- double perovskite La2LiO6Sb, p-type carriers: r²SCAN+SOC (S²σ/τ)_max at room temperature 19 ×10¹⁰ W/(m K² s), (S²σ/τ)_max at T = 600 K 20 ×10¹⁰ W/(m K² s), (S²σ/τ)_max at T = 900 K 19 ×10¹⁰ W/(m K² s)